Formula, Symmetry, Theory, Remark, K/μ, Speed of longitudinal sound waves [km/s], Shear wave velocity [km/s], vm [km/s], Debye temp. [K], Amorphous limit of the lattice thermal conductivity [W m⁻¹ K⁻¹]
olivine-type Mn2GeSe4, -, r²SCAN, -, 2.08, 4.07, 2.20, 2.46, 255, 0.58
NaLi3N4H8, I-4, r²SCAN, -, 2.28, 5.36, 2.82, 3.15, 452, 1.4
AlMo2Si, P4mm, r²SCAN, "metallic, and in good metals electrons carry most of the heat", 1.52, 7.40, 4.38, 4.86, 593, 1.5
PdIr2Ta, P4/mmm, r²SCAN, "metallic, and in good metals electrons carry most of the heat", 1.94, 5.26, 2.91, 3.24, 392, 1.0
Mg3SrSi3, Cmcm, r²SCAN, "metallic, and in good metals electrons carry most of the heat", 1.25, 6.69, 4.16, 4.58, 487, 1.1
AlZn, P4/nmm, r²SCAN, "metallic, and in good metals electrons carry most of the heat", 2.13, 5.41, 2.90, 3.24, 390, 1.0
FeZrSi2, Cmce, r²SCAN, "metallic, and in good metals electrons carry most of the heat", 1.34, 6.90, 4.22, 4.66, 571, 1.4
β-chromium(III) phosphate, -, r²SCAN+U, -, 1.50, 8.00, 4.75, 5.26, 720, 2.1